formula  symmetry  method  average distance d_avg from Br to the 2 nearest atoms [Å]  average distance d_avg from I to the 2 nearest atoms [Å]
monoclinic CsSnBiI4Br2  #9  GGA-PBEsol  2.911  3.124